Computed values

Formula; Symmetry; System; Theory; Remark; Result
Au3 In5 Sn1; P3m1; neutral Au_In (site 1 of 5), 36-atom host supercell; r²SCAN; -; mean density of states in a window of roughly ±0.4 eV centred on E_F 0.338 states/eV per atom
Pd1 Ti2; -; (101) thin film, about 12 Å thick, with hafnium in place of the outermost titanium; optPBE-vdW; -; WF 3.48 eV
Al3 As1 P1 Sb1; P1; Ge_Al (site 6 of 6), site fraction 1/24; HSE06+SOC; doubtful: the cells may be in different spin or electronic states, so their differences needn't come from the stated change; calculated largest eigenvalue gap in the neighborhood of the Fermi level 0.965 eV
Ge1 Mg1 O6 Y2; R-3; (11-20) surface plane, 8.1 Å slab; HISS; -; calculated band gap 5.82 eV
Nb5 Te1; C2/m; Se_Te, site fraction 1/4; r²SCAN; -; "length of lattice vector a 4.569 Å; lattice constant b 13.75 Å; length of lattice vector c 3.488 Å; ⟨d_NN⟩ (dopant site, 14-fold coordination) 3.054 Å; volumetric strain based on volume per atom -1.252 %"
HfPdIn2; P4/mmm; neutral In-on-Pd antisite, 32-atom cell, from the pure elements; WC; doubtful: it includes the strain energy of another functional's geometry; formation energy 2.03 eV
In2 Pd1; Fddd; -; GGA-PBEsol; -; "mean density of states in a window of roughly ±0.4 eV centred on E_F 0.354 states/eV per atom; G_H 37.63 GPa; Hill Young's modulus E_H 99.92 GPa; Poisson's ratio (Hill) 0.328; isotropic aggregate V_P 3.975 km s⁻¹; polycrystalline transverse sound velocity 2.012 km s⁻¹"
Cu3 Sr1; C2/m; neutral N_i, Sr-rich limit, 36-atom supercell; HSE; doubtful: it includes the strain energy of another functional's geometry; formation energy 0.29 eV
Sn1 Te4 Zn2; Fmm2; -; GGA-PBEsol; -; average volume per atom 31.0 Å^3/atom
Cd1 Mg2 O8 Zn5; Pm; -; LDA; -; calculated band gap 0.77 eV
Co1 In1 Rh1 Sc1; F-43m; (110) surface plane, 4.4 Å slab; MVS; -; WF 3.88 eV
ZnSnAsSb; Cc; (010) surface, 4.3 Å film; HISS+SOC; -; conduction band minimum below the vacuum level 4.15 eV